Simulation summary

r2SCAN meta-GGA gives CaCu3Al2 intermetallic (P6/mmm) an unscreened intraband plasma energy of 5.80 eV, a minimum unscreened plasma energy over polarizations of 5.15 eV, a lowest plasmon energy ħω_pl of 13.72 eV, a localized surface plasmon resonance quality factor −ε_1/ε_2 at 633 nm of 0.56, a solar absorptance of an opaque sample of 31 % and a VLT (10 nm film) of 36 %.